According to PBE0-D3(BJ)/SMD//B3LYP-D4, the aqueous cleavage of the B-O bond of [B(OH)3-OSiH3]⁻ (a cluster model of borosilicate glass) by water (3 further explicit waters, in pure water, dissociative path) (remark: this method missed its lab check) has a Gibbs free energy of the reactant complex relative to the separated reactants at 25 °C of 0.9 kJ/mol, a Gibbs energy of the first transition state relative to the separated reactants (B-O breaks, 25 °C) of 35.2 kJ/mol, a Gibbs free energy of the intermediate (bond cleaved, nothing in its place) relative to the separated reactants at 25 °C of -4.9 kJ/mol, a G_rel(TS2) at 25 °C (B–O bond making, isolated reactants = 0) of 33.2 kJ/mol and a ΔG(separated reactants → product complex) at 25 °C of 10.2 kJ/mol.
According to LC-ωPBE-D3(BJ)/SMD//B3LYP-D4, the aqueous cleavage of the Si-O bond of Si(OH)3-OB(OH)3⁻ (a cluster model of borosilicate glass) by F⁻ (extra explicit waters: 3, etchant: 1 M, mechanism: associative) (remark: this method missed its lab check; continuum solvation is poor at so high a charge) has a Gibbs free energy of the reactant complex relative to the separated reactants at 25 °C of 26.7 kJ/mol, a G_rel of the 1st TS (forming Si–F bond, 25 °C, zero at separated reactants) of 68.7 kJ/mol, a ΔG for forming the first intermediate, an adduct, from the separate reactants at 25 °C of 63.1 kJ/mol, a ΔG of the second intermediate vs. separated reactants (adduct, 25 °C) of 83.0 kJ/mol, a ΔG(TS3, Si–O cleavage) vs. separated reactants at 25 °C of 91.3 kJ/mol and a ΔG(separated reactants → product complex) at 25 °C of 48.2 kJ/mol.
At the PBE0-D3(BJ)/SMD//B3LYP-D4 level, the reaction of H3O⁺(aq) with the Ta2O5 model cluster TaO(OH)2-OTaO(OH)2 that hydrolyzes the Ta–O bond (4 extra explicit H2O, [etchant] = 1 M, hydrolysis pathway) (remark: this method missed its lab check; includes the metal's uptake of water; the metal may hold too few waters; forms with a further bridge, which can be much lower, were left out) shows a Gibbs free energy of the reactant complex relative to the separated reactants at 25 °C of -69.1 kJ/mol, a relative Gibbs free energy of the Ta–O cleavage TS at 25 °C (separated reactants = 0) of -4.0 kJ/mol and a ΔG(separated reactants → product complex) at 25 °C of -25.6 kJ/mol.
According to ωB97M-V/C-PCM//B3LYP-D4, the Si(NH2)(OH)2-OSiH3 + OH⁻ reaction in water (Si–O cleavage, silicon oxynitride cluster model) (extra explicit waters: 3, etchant: 1 M, mechanism: associative) (remark: this method missed its lab check) has a Gibbs free energy of the reactant complex relative to the separated reactants at 25 °C of -6.1 kJ/mol, a free energy of TS1 (Si–O formation with H transfer) relative to the isolated reactants at 25 °C of 37.3 kJ/mol, a G(adduct intermediate) − G(separated reactants) at 25 °C of 8.5 kJ/mol, a ΔG of TS2 vs. separated reactants (Si–O cleavage, 25 °C) of 27.6 kJ/mol and a ΔG(separated reactants → product complex) at 25 °C of -16.0 kJ/mol.
At the ωB97M-V/SMD//B3LYP-D4 level, the reaction in which HO2⁻ in water oxidizes the silicon–silicon bond of the Si model cluster Si(OH)3-SiH2OH (reactants plus 3 explicit H2O, etchant conc. 1 M, multistep oxidative route) (remark: this method missed its lab check) shows a Gibbs free energy of the reactant complex relative to the separated reactants at 25 °C of -14.3 kJ/mol, a Gibbs free energy of the first intermediate (bond intact) relative to the separated reactants at 25 °C of -9.5 kJ/mol, a Gibbs energy of the second transition state relative to the separated reactants (Si-O forms and Si-O breaks, 25 °C) of 7.1 kJ/mol, a ΔG of the second intermediate vs. separated reactants (adduct, 25 °C) of -6.1 kJ/mol, a Gibbs energy of the third transition state relative to the separated reactants (Si-O forms, Si-Si breaks, O-O breaks and H transfer, 25 °C) of 12.0 kJ/mol and a ΔG(separated reactants → product complex) at 25 °C of -601.3 kJ/mol.
According to ωB97M-V/SMD//B3LYP-D4, the aqueous cleavage of the Ga-As bond of Ga(OH)2(H2O)-AsH2 (a cluster model of GaAs) by H3PO4 (2 further explicit waters, etchant at 1 mol/L, a path on which the metal first binds the new group) (remark: this method missed its lab check; includes the metal's uptake of water; the metal may hold too few waters) has a Gibbs free energy of the reactant complex relative to the separated reactants at 25 °C of -21.5 kJ/mol, a G_rel of the 1st TS (forming Ga–O bond, 25 °C, zero at separated reactants) of 10.6 kJ/mol, a relative Gibbs energy of intermediate 1 (bond intact, new group other than H2O on the metal center, 25 °C, separated reactants = 0) of -33.3 kJ/mol, a Gibbs free energy change from the isolated reactants to the second transition state (involving 2 H transfers) at 25 °C of 36.7 kJ/mol, a ΔG(IM2) relative to isolated reactants (bond unbroken, new metal-bound group other than H₂O, T = 25 °C) of -10.8 kJ/mol and a ΔG(separated reactants → product complex) at 25 °C of -15.7 kJ/mol.
According to r2SCAN-D4/SMD//B3LYP-D4, Si–Si scission of Si(OH)3-SiH3 (a cluster representing silicon) by HF in combination with HCl in aqueous medium (3 additional explicit water molecules, 1 M preassociated etchant, associative pathway) (remark: this method missed its lab check) has a Gibbs free energy of the reactant complex relative to the separated reactants at 25 °C of 12.4 kJ/mol, a free energy of TS1 (Si–F formation with H transfer) relative to the isolated reactants at 25 °C of 59.7 kJ/mol, a G(adduct intermediate) − G(separated reactants) at 25 °C of 39.3 kJ/mol, a G(TS2) − G(separated reactants) for Si–Si breaking with 2 H transfers at 25 °C of 92.6 kJ/mol and a ΔG(separated reactants → product complex) at 25 °C of -111.9 kJ/mol.
According to PBE0-D3(BJ)/SMD//B3LYP-D4, the aqueous cleavage of the Sb-O bond of Sb(OH)2-OSb(OH)2 (a cluster model of the native oxide of a III-V compound of Sb) by water (associative pathway in pure water, 3 extra explicit H2O) (remark: this method missed its lab check) has a Gibbs free energy of the reactant complex relative to the separated reactants at 25 °C of 9.3 kJ/mol, a G_rel of the 1st TS (forming Sb–O bond, 25 °C, zero at separated reactants) of 17.1 kJ/mol, a ΔG for forming the first intermediate, an adduct, from the separate reactants at 25 °C of 12.2 kJ/mol, a ΔG of the second intermediate vs. separated reactants (adduct, 25 °C) of 59.6 kJ/mol, a TS3 Gibbs energy vs. free reactants (2 H transfers, 25 °C) of 62.6 kJ/mol and a Gibbs free energy of the third intermediate (adduct) relative to the separated reactants at 25 °C of 20.3 kJ/mol.
At the PBE0-D3(BJ)/SMD//B3LYP-D4 level, the aqueous cleavage of the Sb-O bond of Sb(OH)2-OSb(OH)2 (a cluster model of the native oxide of a III-V compound of Sb) by HF2⁻ (extra explicit waters: 3, etchant: 1 M, mechanism: associative) (remark: this method missed its lab check) shows a Gibbs free energy of the reactant complex relative to the separated reactants at 25 °C of 10.2 kJ/mol, a free energy of TS1 (Sb–F formation with H transfer) relative to the isolated reactants at 25 °C of 28.8 kJ/mol, a ΔG for forming the first intermediate, an adduct, from the separate reactants at 25 °C of 23.5 kJ/mol, a Gibbs free energy change from the isolated reactants to the second transition state (involving 2 H transfers) at 25 °C of 26.9 kJ/mol, a ΔG of the second intermediate vs. separated reactants (adduct, 25 °C) of 16.6 kJ/mol and a ΔG(separated reactants → product complex) at 25 °C of -1.1 kJ/mol.
According to PBE0-D3(BJ)/SMD//B3LYP-D4, Si-Si bond cleavage in Si(SiH3)(OH)2-SiH3 (a cluster model of silicon) by HF2⁻ in aqueous solution (extra explicit waters: 3, etchant: 1 M, mechanism: associative) (remark: this method missed its lab check) has a Gibbs free energy of the reactant complex relative to the separated reactants at 25 °C of 8.5 kJ/mol, a ΔG_TS1 vs. isolated reactants (Si–F bond making plus 2 H transfers, T = 25 °C) of 47.9 kJ/mol, a ΔG for forming the first intermediate, an adduct, from the separate reactants at 25 °C of 35.8 kJ/mol, a Gibbs free energy of TS2 (Si–Si bond cleavage) relative to the separated reactants at 25 °C of 52.2 kJ/mol, a relative free energy of the bond-cleaved second intermediate bearing a new group on its center (25 °C, sum of isolated reactants set to zero) of 35.1 kJ/mol and a ΔG(separated reactants → product complex) at 25 °C of -89.0 kJ/mol.
According to ωB97M-V/SMD//B3LYP-D4, the aqueous cleavage of the Si-O bond of Si(OSi(OH)3)2(OH)-OSi(OH)3 (a cluster model of SiO2) by HF with H3O⁺ (3 additional explicit water molecules, 1 M preassociated etchant, associative pathway) (remark: this method missed its lab check) has a Gibbs free energy of the reactant complex relative to the separated reactants at 25 °C of 25.4 kJ/mol, a free energy of TS1 (Si–F formation with H transfer) relative to the isolated reactants at 25 °C of 63.9 kJ/mol, a G(adduct intermediate) − G(separated reactants) at 25 °C of 50.8 kJ/mol, a Gibbs free energy ΔG at 25 °C of the second transition state, in which the Si–O bond breaks and H is transferred, referenced to infinitely separated reactants of 56.8 kJ/mol and a ΔG(separated reactants → product complex) at 25 °C of 18.2 kJ/mol.
According to PBE0-D3(BJ)/SMD//B3LYP-D4, the aqueous oxidation of the Si-Si bond of Si(GeH3)2(OH)-SiH3 (a cluster model of SiGe) by H2O2 (3 further explicit waters, etchant at 1 mol/L, multistep oxidation) (remark: this method missed its lab check) has a Gibbs free energy of the reactant complex relative to the separated reactants at 25 °C of 15.7 kJ/mol, a G(adduct intermediate) − G(separated reactants) at 25 °C of 74.1 kJ/mol, a Gibbs energy at 25 °C of the second activated complex (formation of Si–O, scission of Si–Si and O–O, transfer of hydrogen) taking the separated reactants as zero of 97.2 kJ/mol and a ΔG(separated reactants → product complex) at 25 °C of -477.2 kJ/mol.
According to ωB97M-V/C-PCM//B3LYP-D4, H3PO4-mediated hydrolytic cleavage of the Si–Si bond of the silicon model cluster Si(SiH3)2(OH)-SiH3 in water (extra explicit H2O: 3, etchant: 1 mol/L, pathway: direct, no adduct) (remark: this method missed its lab check; a structure keeps a stray imaginary mode) has a Gibbs free energy of the reactant complex relative to the separated reactants at 25 °C of 17.1 kJ/mol.
At the ωB97M-V/SMD//B3LYP-D4 level, hydrolytic cleavage of the gallium–phosphorus bond of the GaP model compound Ga(OH)2(H2O)-PH2 facilitated by aqueous NH3 (3 extra explicit H2O, [etchant] = 1 M, hydrolysis pathway) (remark: this method missed its lab check; includes the metal's uptake of water; the metal may hold too few waters) shows a Gibbs free energy of the reactant complex relative to the separated reactants at 25 °C of -22.0 kJ/mol, a Gibbs free energy of the first transition state (H transfer) relative to the separated reactants at 25 °C of 57.5 kJ/mol, a free-energy change at 25 °C from the separated reactants to the intermediate with the bond unbroken and no new group besides water on the metal of 4.6 kJ/mol and a ΔG(separated reactants → product complex) at 25 °C of -25.4 kJ/mol.
According to ωB97M-V/C-PCM//B3LYP-D4, the aqueous oxidation of the Ga-As bond of GaCl2(H2O)-AsH2 (a cluster model of GaAs) by H2O2 (3 further explicit waters, etchant at 1 mol/L, multistep oxidation) (remark: this method missed its lab check; includes the metal's uptake of water; the metal may hold too few waters) has a Gibbs free energy of the reactant complex relative to the separated reactants at 25 °C of 12.1 kJ/mol, a Gibbs energy of the intermediate relative to the separated reactants (with the bond whole and no new group other than water on the metal after the oxidant has split, 25 °C) of -243.2 kJ/mol and a ΔG(separated reactants → product complex) at 25 °C of -305.5 kJ/mol.
At the PBE0-D3(BJ)/SMD//B3LYP-D4 level, H2PO4⁻-assisted hydrolysis of the Si–O bond in SiF3-OSiH3 (SiO2 cluster model) in aqueous solution (extra explicit waters: 3, etchant: 1 M, mechanism: associative) (remark: this method missed its lab check) shows a Gibbs free energy of the reactant complex relative to the separated reactants at 25 °C of 23.1 kJ/mol, a G_rel of the 1st TS (forming Si–O bond, 25 °C, zero at separated reactants) of 31.7 kJ/mol, a ΔG for forming the first intermediate, an adduct, from the separate reactants at 25 °C of 1.6 kJ/mol, a ΔG of the second intermediate vs. separated reactants (adduct, 25 °C) of -12.3 kJ/mol, a Gibbs free energy of the third intermediate (adduct) relative to the separated reactants at 25 °C of 13.4 kJ/mol and a TS4 Gibbs energy ΔG referenced to the separate reactants at 25 °C (Si–O bond rupture) of 32.4 kJ/mol.
At the LC-ωPBE-D3(BJ)/SMD//B3LYP-D4 level, Si-Si scission by HF(aq) (Si model cluster: Si(OH)3-SiH3) (no further explicit waters, etchant at 1 mol/L, direct path with no adduct) (remark: this method missed its lab check) shows a Gibbs free energy of the reactant complex relative to the separated reactants at 25 °C of 6.2 kJ/mol, a Gibbs energy of the transition state relative to the separated reactants (Si-F forms, Si-Si breaks and H transfer, 25 °C) of 166.1 kJ/mol and a ΔG(separated reactants → product complex) at 25 °C of -124.6 kJ/mol.
According to ωB97M-V/SMD//B3LYP-D4, the aqueous cleavage of the Si-O bond of Si(OSi(OH)3)(OH)2-OSi(OH)3 (a cluster model of SiO2) by HF2⁻ (extra explicit waters: 3, etchant: 1 M, mechanism: associative) (remark: this method missed its lab check) has a Gibbs free energy of the reactant complex relative to the separated reactants at 25 °C of -13.3 kJ/mol, a free energy of TS1 (Si–F formation with H transfer) relative to the isolated reactants at 25 °C of 29.3 kJ/mol, a ΔG for forming the first intermediate, an adduct, from the separate reactants at 25 °C of 18.6 kJ/mol, a ΔG of the second intermediate vs. separated reactants (adduct, 25 °C) of 20.7 kJ/mol, a ΔG(TS3, Si–O cleavage) vs. separated reactants at 25 °C of 25.4 kJ/mol and a ΔG(separated reactants → product complex) at 25 °C of -7.8 kJ/mol.
At the ωB97M-V/C-PCM//B3LYP-D4 level, Si-F hydrolysis of Si(OSiH3)(OH)2-F (fluorinated SiO2 cluster model, aqueous, HF-assisted) (extra explicit waters: 3, etchant: 1 M, mechanism: associative) (remark: this method missed its lab check) shows a Gibbs free energy of the reactant complex relative to the separated reactants at 25 °C of 23.5 kJ/mol, a free energy of TS1 (Si–O formation with H transfer) relative to the isolated reactants at 25 °C of 73.8 kJ/mol, a G(adduct intermediate) − G(separated reactants) at 25 °C of 60.6 kJ/mol, a Gibbs free energy ΔG at 25 °C of the second transition state, in which the Si–F bond breaks and H is transferred, referenced to infinitely separated reactants of 87.3 kJ/mol and a ΔG(separated reactants → product complex) at 25 °C of 50.5 kJ/mol.
According to DLPNO-CCSD(T)/CBS//B3LYP-D4 plus ωB97M-V/SMD solvation, cleavage of the Si–C bond in Si(OH)F2-CH3, a molecular model of low-k organosilicate glass, by the F⁻ ion in water (extra explicit waters: 3, etchant: 1 M, mechanism: associative) (remark: this method missed its lab check) has a Gibbs free energy of the reactant complex relative to the separated reactants at 25 °C of 23.5 kJ/mol, a G_rel of the 1st TS (forming Si–F bond, 25 °C, zero at separated reactants) of 27.8 kJ/mol, a G(adduct intermediate) − G(separated reactants) at 25 °C of 14.7 kJ/mol, a Gibbs energy of the second transition state relative to the separated reactants (Si-O forms, Si-C breaks and H transfer, 25 °C) of 161.5 kJ/mol and a ΔG(separated reactants → product complex) at 25 °C of -92.4 kJ/mol.
At the ωB97M-V/SMD//B3LYP-D4 level, aqueous Si-Ge scission with HCl as the etching species (SiH2(GeH3)-GeH3 cluster for SiGe) (with 3 extra waters treated explicitly, 1 mol L⁻¹ preassembled etchant, direct pathway involving no adduct) (remark: this method missed its lab check) shows a Gibbs free energy of the reactant complex relative to the separated reactants at 25 °C of 31.9 kJ/mol, a Gibbs free energy of the intermediate (bond cleaved, new group on the central atom) relative to the separated reactants at 25 °C of 107.5 kJ/mol and a ΔG(separated reactants → product complex) at 25 °C of -19.1 kJ/mol.
According to LC-ωPBE-D3(BJ)/SMD//B3LYP-D4, H3PO4-induced B–O bond rupture in aqueous solution for the borosilicate glass model B(OH)F-OSi(OH)3 (extra explicit waters: 3, etchant: 1 M, mechanism: associative) (remark: this method missed its lab check) has a Gibbs free energy of the reactant complex relative to the separated reactants at 25 °C of 22.6 kJ/mol, a ΔG for forming the first intermediate, an adduct, from the separate reactants at 25 °C of -7.8 kJ/mol, a Gibbs free energy change from the isolated reactants to the second transition state (involving 2 H transfers) at 25 °C of 31.2 kJ/mol, a ΔG of the second intermediate vs. separated reactants (adduct, 25 °C) of 30.3 kJ/mol, a ΔG(TS3, B–O cleavage) vs. separated reactants at 25 °C of 44.8 kJ/mol and a ΔG(separated reactants → product complex) at 25 °C of 19.6 kJ/mol.
At the PBE0-D3(BJ)/SMD//B3LYP-D4 level, the Si(OH)3-OSi(OH)3 + HF2⁻ + NH4⁺ reaction (aqueous, Si-O cleavage, SiO2 cluster model) (3 additional explicit water molecules, 1 M preassociated etchant, associative pathway) (remark: this method missed its lab check) shows a Gibbs free energy of the reactant complex relative to the separated reactants at 25 °C of -9.4 kJ/mol, a G_rel of the 1st TS (forming Si–F bond, 25 °C, zero at separated reactants) of 36.0 kJ/mol, a ΔG for forming the first intermediate, an adduct, from the separate reactants at 25 °C of 22.0 kJ/mol, a ΔG of the second intermediate vs. separated reactants (adduct, 25 °C) of 32.4 kJ/mol, a ΔG(TS3, Si–O cleavage) vs. separated reactants at 25 °C of 38.2 kJ/mol and a ΔG(separated reactants → product complex) at 25 °C of -4.5 kJ/mol.
According to ωB97M-V/C-PCM//B3LYP-D4, the aqueous cleavage of the Si-H bond of SiH(SiH3)2-H (a cluster model of silicon) by water (helped by ethylenediamine) (3 further explicit waters, etchant at 1 mol/L, associative path) (remark: this method missed its lab check) has a Gibbs free energy of the reactant complex relative to the separated reactants at 25 °C of 34.6 kJ/mol, a G_rel of the 1st TS (forming Si–O bond, 25 °C, zero at separated reactants) of 64.7 kJ/mol, a G(adduct intermediate) − G(separated reactants) at 25 °C of 56.2 kJ/mol, a free energy of the Si–H cleavage/H-transfer transition state TS2 at 25 °C relative to the reactants at infinite separation of 83.8 kJ/mol and a ΔG(separated reactants → product complex) at 25 °C of -32.8 kJ/mol.
At the r2SCAN-D4/SMD//B3LYP-D4 level, the aqueous cleavage of the Al-O bond of Al(OH)2(H2O)-OAl(OH)2(H2O) (a cluster model of Al2O3) by acid hydrolysis with H3O⁺ (3 further explicit waters, etchant at 1 mol/L, hydrolysis) (remark: this method missed its lab check; includes the metal's uptake of water; the metal may hold too few waters; forms with a further bridge, which can be much lower, were left out) shows a Gibbs free energy of the reactant complex relative to the separated reactants at 25 °C of -48.8 kJ/mol, a relative Gibbs free energy of the Al–O cleavage TS at 25 °C (separated reactants = 0) of -1.0 kJ/mol and a ΔG(separated reactants → product complex) at 25 °C of -19.0 kJ/mol.
At the PBE0-D3(BJ)/SMD//B3LYP-D4 level, aqueous-phase scission of the boron–nitrogen bond in B(OH)2-NHSiH3 (a molecular model for SiBN) by the OH⁻ ion (extra explicit waters: 3, etchant: 1 M, mechanism: associative) (remark: this method missed its lab check) shows a Gibbs free energy of the reactant complex relative to the separated reactants at 25 °C of 1.9 kJ/mol, a free energy of TS1 (B–O formation with H transfer) relative to the isolated reactants at 25 °C of 58.8 kJ/mol, a ΔG for forming the first intermediate, an adduct, from the separate reactants at 25 °C of 17.9 kJ/mol, a relative free energy of the second transition structure (H transfer) at 25 °C, with the sum of the isolated reactants set to zero of 32.5 kJ/mol, a ΔG of the second intermediate vs. separated reactants (adduct, 25 °C) of 32.0 kJ/mol and a ΔG(TS3, B–N cleavage) vs. separated reactants at 25 °C of 34.2 kJ/mol.
At the ωB97M-V/SMD//B3LYP-D4 level, the aqueous etch step in which acetic acid breaks the Si-O bond of the SiO2 model cluster Si(OSiH3)2(OH)-OSiH3 (extra explicit waters: 3, etchant: 1 M, mechanism: associative) (remark: this method missed its lab check) shows a Gibbs free energy of the reactant complex relative to the separated reactants at 25 °C of 14.9 kJ/mol, a ΔG for forming the first intermediate, an adduct, from the separate reactants at 25 °C of 79.2 kJ/mol, a ΔG of the second intermediate vs. separated reactants (adduct, 25 °C) of 74.3 kJ/mol, a ΔG(TS3, Si–O cleavage) vs. separated reactants at 25 °C of 77.5 kJ/mol and a ΔG(separated reactants → product complex) at 25 °C of 55.7 kJ/mol.
At the ωB97M-V/SMD//B3LYP-D4 level, aqueous In-As scission with HF as the etching species (In(OH)2(H2O)-AsH2 cluster for InAs) (3 additional explicit waters, etchant concentration 1 mol/L, via initial coordination of the entering group to the metal) (remark: this method missed its lab check; includes the metal's uptake of water; the metal may hold too few waters) shows a Gibbs free energy of the reactant complex relative to the separated reactants at 25 °C of -22.8 kJ/mol, a relative Gibbs energy of intermediate 1 (bond intact, new group other than H2O on the metal center, 25 °C, separated reactants = 0) of 0.8 kJ/mol, a Gibbs free energy change from the isolated reactants to the second transition state (involving 3 H transfers) at 25 °C of 64.1 kJ/mol, a ΔG(IM2) relative to isolated reactants (bond unbroken, new metal-bound group other than H₂O, T = 25 °C) of 15.6 kJ/mol, a ΔG(TS3, In–As cleavage) vs. separated reactants at 25 °C of 31.2 kJ/mol and a ΔG(separated reactants → product complex) at 25 °C of 13.9 kJ/mol.
According to r2SCAN-D4/SMD//B3LYP-D4, the aqueous SiH3-NHSiH3 + OH⁻ reaction (Si–N cleavage, cluster model of hydrogen-rich nitride or polysilazane) (extra explicit waters: 3, etchant: 1 M, mechanism: associative) (remark: this method missed its lab check) has a Gibbs free energy of the reactant complex relative to the separated reactants at 25 °C of 28.9 kJ/mol, a G_rel of the 1st TS (forming Si–O bond, 25 °C, zero at separated reactants) of 38.5 kJ/mol, a G(adduct intermediate) − G(separated reactants) at 25 °C of 16.5 kJ/mol, a Gibbs free energy ΔG at 25 °C of the second transition state, in which the Si–N bond breaks and H is transferred, referenced to infinitely separated reactants of 32.7 kJ/mol and a ΔG(separated reactants → product complex) at 25 °C of -35.1 kJ/mol.
At the PBE0-D3(BJ)/SMD//B3LYP-D4 level, the aqueous cleavage of the Si-C bond of Si(NH2)3-CH2SiH3 (a cluster model of SiCN) by OH⁻ (3 further explicit waters, etchant at 1 mol/L, associative path) (remark: this method missed its lab check) shows a Gibbs free energy of the reactant complex relative to the separated reactants at 25 °C of 23.8 kJ/mol, a G_rel of the 1st TS (forming Si–O bond, 25 °C, zero at separated reactants) of 70.5 kJ/mol, a G(adduct intermediate) − G(separated reactants) at 25 °C of 49.3 kJ/mol, a ΔG of TS2 vs. separated reactants (Si–C cleavage + H transfer, 25 °C) of 103.9 kJ/mol and a ΔG(separated reactants → product complex) at 25 °C of -71.6 kJ/mol.
At the LC-ωPBE-D3(BJ)/SMD//B3LYP-D4 level, the NH3-assisted oxidation by H2O2 in water of the Ge-Si bond in a Ge(SiH3)(OH)2-SiH3 cluster representing SiGe (+3 explicit H2O, [preassociated etchant] = 1 M, stepwise oxidation) (remark: this method missed its lab check) shows a Gibbs free energy of the reactant complex relative to the separated reactants at 25 °C of 21.0 kJ/mol, a free energy of TS1 (Si–O formation with H transfer) relative to the isolated reactants at 25 °C of 39.7 kJ/mol, a Gibbs free energy of the first intermediate (bond intact) relative to the separated reactants at 25 °C of 43.2 kJ/mol, a ΔG of TS2 vs. separated reactants (Ge–Si cleavage, 25 °C) of 71.8 kJ/mol, a ΔG(INT2) vs. separated reactants (bond broken, site left vacant, 25 °C) of 46.4 kJ/mol and a Gibbs energy of the third transition state relative to the separated reactants (Ge-O forms, Si-O forms and O-O breaks, 25 °C) of 106.9 kJ/mol.
According to ωB97M-V/SMD//B3LYP-D4, the aqueous cleavage of the B-N bond of B(OH)2-NHB(NH2)2 (a cluster model of boron nitride) by water (associative pathway in pure water, 3 extra explicit H2O) (remark: this method missed its lab check) has a Gibbs free energy of the reactant complex relative to the separated reactants at 25 °C of 21.5 kJ/mol, a ΔG for forming the first intermediate, an adduct, from the separate reactants at 25 °C of 61.4 kJ/mol, a Gibbs free energy change from the isolated reactants to the second transition state (involving 3 H transfers) at 25 °C of 90.8 kJ/mol, a ΔG of the second intermediate vs. separated reactants (adduct, 25 °C) of 11.9 kJ/mol, a ΔG(TS3, B–N cleavage) vs. separated reactants at 25 °C of 22.9 kJ/mol and a ΔG(separated reactants → product complex) at 25 °C of -7.6 kJ/mol.